MoOF4 adsorbed on a full inhibitor layer of bis(dimethylamino)dimethylsilane (bound by SiMe2(NMe2)2 + H* → SiC4H12N* + C2H7N; 2.1 per nm²) on amorphous SiO$_2$ surface with an OH density of 4.1 nm⁻² (slab cell with a surface area of 1.45 nm²) was studied in transition-state theory on r2SCAN+rVV10 (remark: not checked against measurements; one patch of a glass that a learned potential made; the slab has a lower form; with estimated vibrations), where its Arrhenius activation energy of molecular desorption (400 °C) equals 1.09 eV, its log10 of the prefactor of molecular desorption in s⁻¹ (400 °C) equals 18.1, its log10 of the rate constant of molecular desorption in s⁻¹ (250 °C) equals 7.6, its log10 of the rate constant of molecular desorption in s⁻¹ (400 °C) equals 9.9 and its log10 of the rate constant of molecular desorption in s⁻¹ (550 °C) equals 11.4.

Within transition-state theory on rev-vdW-DF2//r2SCAN+rVV10, bis(ethylcyclopentadienyl)ruthenium adsorbed on a full inhibitor layer of butylphosphonic acid (bound by BuPO3H2 + OH* → PC4H10O3* + H2O; 1.4 per nm²), less one molecule per cell, on amorphous WO3 with 4.1 OH per nm² (a model of tungsten's native oxide) (1.46 nm² cell) (remark: not checked against measurements; one patch of a glass that a learned potential made; with estimated vibrations) is found to have a Arrhenius activation energy of molecular desorption (250 °C) of 1.08 eV, a log10 of the rate constant of molecular desorption in s⁻¹ (150 °C) of 5.4, a log10 of the rate constant of molecular desorption in s⁻¹ (250 °C) of 7.9 and a log10 of the rate constant of molecular desorption in s⁻¹ (350 °C) of 9.5.

MoO2Cl2 adsorbed on a full inhibitor layer of benzoic acid (bound by PhCOOH + NH2* → C7H5O2* + NH3; 4.3 per nm²), less one molecule per cell, on amorphous Si$_3$N$_4$ film surface with NH$_2$ and NH site densities of 4.3 and 4.3 nm⁻², respectively (slab cell with a surface area of 1.16 nm²) was studied in transition-state theory on HSE06-D3(BJ)//r2SCAN+rVV10 (remark: not checked against measurements; one patch of a glass that a learned potential made; the slab has a lower form; with estimated vibrations), where its Arrhenius activation energy of molecular desorption (400 °C) equals 0.61 eV, its log10 of the rate constant of molecular desorption in s⁻¹ (250 °C) equals 10.5, its log10 of the rate constant of molecular desorption in s⁻¹ (400 °C) equals 11.9 and its log10 of the rate constant of molecular desorption in s⁻¹ (550 °C) equals 12.7.

Tetrakis(dimethylamido)hafnium adsorbed on a full inhibitor layer of trimethoxy(propyl)silane (bound by Si(nPr)(OMe)3 → SiC5H13O2* + CH3O*; 1.3 per nm²) on pristine C54-TiSi$_2$(001) (slab cell with a surface area of 1.57 nm²) was studied in transition-state theory on r2SCAN+rVV10 (remark: not checked against measurements; the slab has a lower form; with estimated vibrations), where its Arrhenius activation energy of molecular desorption (250 °C) equals 0.67 eV, its log10 of the prefactor of molecular desorption in s⁻¹ (250 °C) equals 19.1, its log10 of the rate constant of molecular desorption in s⁻¹ (150 °C) equals 11.0 and its log10 of the rate constant of molecular desorption in s⁻¹ (250 °C) equals 12.6.

Within transition-state theory on rev-vdW-DF2//r2SCAN+rVV10, tricarbonyl(trimethylenemethane)ruthenium adsorbed on a full inhibitor layer of ethanethiol (bound by EtSH → C2H5S* + ½ H2; 5.0 per nm²), less one molecule per cell, on pristine (100) surface of TiN (slab cell with a surface area of 1.78 nm²) (remark: not checked against measurements; with estimated vibrations) is found to have a Arrhenius activation energy of molecular desorption (250 °C) of 0.86 eV, a log10 of the rate constant of molecular desorption in s⁻¹ (150 °C) of 9.1, a log10 of the rate constant of molecular desorption in s⁻¹ (250 °C) of 11.1 and a log10 of the rate constant of molecular desorption in s⁻¹ (350 °C) of 12.4.

Dichlorobis(cyclopentadienyl)hafnium adsorbed on a full inhibitor layer of bis(dimethylamino)dimethylsilane (bound by SiMe2(NMe2)2 → SiC4H12N* + C2H6N*; 1.3 per nm²), less one molecule per cell, on W (110), bare (slab cell with a surface area of 1.48 nm²) was studied in transition-state theory on optB88-vdW//r2SCAN+rVV10 (remark: not checked against measurements; with estimated vibrations), where its Arrhenius activation energy of molecular desorption (250 °C) equals 1.64 eV, its log10 of the rate constant of molecular desorption in s⁻¹ (150 °C) equals -0.8, its log10 of the rate constant of molecular desorption in s⁻¹ (250 °C) equals 2.9 and its log10 of the rate constant of molecular desorption in s⁻¹ (350 °C) equals 5.5.

MoO2Cl2 adsorbed on Cu (111), bare (slab cell with a surface area of 0.88 nm²) was studied in transition-state theory on r2SCAN+rVV10, where its Arrhenius activation energy of molecular desorption (250 °C) equals 1.35 eV, its log10 of the prefactor of molecular desorption in s⁻¹ (250 °C) equals 16.7, its log10 of the rate constant of molecular desorption in s⁻¹ (150 °C) equals 0.6, its log10 of the rate constant of molecular desorption in s⁻¹ (250 °C) equals 3.7, its log10 of the rate constant of molecular desorption in s⁻¹ (350 °C) equals 5.8 and its log10 of the rate constant of molecular desorption in s⁻¹ (450 °C) equals 7.2.

(cyclopentadienyl)tris(dimethylamido)hafnium adsorbed on a full inhibitor layer of pivalic acid (bound by tBuCOOH → C5H9O2* + ½ H2; 3.8 per nm²), less one molecule per cell, on Ru (0001), bare (slab cell with a surface area of 1.57 nm²) was studied in transition-state theory on optB88-vdW//r2SCAN+rVV10 (remark: not checked against measurements; with estimated vibrations), where its Arrhenius activation energy of molecular desorption (250 °C) equals 0.84 eV, its log10 of the rate constant of molecular desorption in s⁻¹ (150 °C) equals 9.1, its log10 of the rate constant of molecular desorption in s⁻¹ (250 °C) equals 11.0 and its log10 of the rate constant of molecular desorption in s⁻¹ (350 °C) equals 12.3.

(3-aminopropyl)triethoxysilane adsorbed on amorphous HfO$_2$ surface with an OH density of 6.7 nm⁻² (slab cell with a surface area of 1.19 nm²) was studied in transition-state theory on optB88-vdW//r2SCAN+rVV10 (remark: not checked against measurements; one patch of a glass that a learned potential made), where its Arrhenius activation energy of molecular desorption (250 °C) equals 2.02 eV, its log10 of the rate constant of molecular desorption in s⁻¹ (150 °C) equals -3.0, its log10 of the rate constant of molecular desorption in s⁻¹ (250 °C) equals 1.6, its log10 of the rate constant of molecular desorption in s⁻¹ (350 °C) equals 4.7 and its log10 of the rate constant of molecular desorption in s⁻¹ (450 °C) equals 7.0.

Within transition-state theory on rev-vdW-DF2//r2SCAN+rVV10, MoO2Cl2 adsorbed on a full inhibitor layer of aniline (bound by aniline + OH* → C6H6N* + H2O; 2.7 per nm²), less one molecule per cell, on amorphous MoO3 with 4.1 OH per nm² (a model of molybdenum's native oxide) (1.46 nm² cell) (remark: not checked against measurements; a structure isn't fully relaxed; one patch of a glass that a learned potential made; with estimated vibrations) is found to have a Arrhenius activation energy of molecular desorption (400 °C) of 0.87 eV, a log10 of the rate constant of molecular desorption in s⁻¹ (250 °C) of 8.9, a log10 of the rate constant of molecular desorption in s⁻¹ (400 °C) of 10.8 and a log10 of the rate constant of molecular desorption in s⁻¹ (550 °C) of 11.9.

Within transition-state theory on HSE06-D3(BJ)//r2SCAN+rVV10, MoOF4 adsorbed on Si(100)-(2×1):H with one H per dimer atom (slab cell with a surface area of 1.18 nm²) (remark: not checked against measurements; an electron probably moves on adsorption) is found to have a Arrhenius activation energy of molecular desorption (250 °C) of 0.44 eV, a log10 of the rate constant of molecular desorption in s⁻¹ (150 °C) of 11.0, a log10 of the rate constant of molecular desorption in s⁻¹ (250 °C) of 12.0, a log10 of the rate constant of molecular desorption in s⁻¹ (350 °C) of 12.7 and a log10 of the rate constant of molecular desorption in s⁻¹ (450 °C) of 13.1.

Within transition-state theory on r2SCAN+rVV10, MoF6 adsorbed on NH$_2$/OH/NH-terminated amorphous Si$_2$N$_2$O (1.7, 3.4 and 3.4 groups/nm², respectively) (slab cell with a surface area of 1.18 nm²) (remark: not checked against measurements; includes a surface proton's move; one patch of a glass that a learned potential made; the slab has a lower form) is found to have a Arrhenius activation energy of molecular desorption (250 °C) of 1.18 eV, a log10 of the prefactor of molecular desorption in s⁻¹ (250 °C) of 18.5, a log10 of the rate constant of molecular desorption in s⁻¹ (150 °C) of 4.4, a log10 of the rate constant of molecular desorption in s⁻¹ (250 °C) of 7.1, a log10 of the rate constant of molecular desorption in s⁻¹ (350 °C) of 9.0 and a log10 of the rate constant of molecular desorption in s⁻¹ (450 °C) of 10.3.